Calculated properties

F$_{2}$N$_{2}$PbSi (space group Cmmm), at 5 GPa by DFT (PBEsol) (remark: doubtful) => minimum first-shell distance around Pb 2.000 Å, distance from Pb to its farthest first-shell neighbor 2.000 Å
Br$_{4}$PbSn (space group P2/m) by rev-vdW-DF2 => minimum first-shell distance around Pb 3.054 Å, distance from Pb to its farthest first-shell neighbor 3.055 Å
BaO$_{6}$PbTi$_{2}$ (space group Pm) by DFT (PBEsol) => minimum first-shell distance around Pb 2.471 Å, distance from Pb to its farthest first-shell neighbor 2.586 Å
Pb2SO5 (space group C2/m) by DFT (PBE) => minimum first-shell distance around Pb 2.312 Å, distance from Pb to its farthest first-shell neighbor 2.797 Å
BaO$_{6}$PbSn$_{2}$ (space group Amm2), -4.5% biaxial strain parallel to (100) by r2SCAN meta-GGA (remark: doubtful) => minimum first-shell distance around Pb 2.477 Å, distance from Pb to its farthest first-shell neighbor 2.477 Å
BaO$_{6}$PbZr$_{2}$ (space group Amm2), at 9 GPa by r2SCAN meta-GGA (remark: doubtful) => minimum first-shell distance around Pb 2.379 Å, distance from Pb to its farthest first-shell neighbor 2.379 Å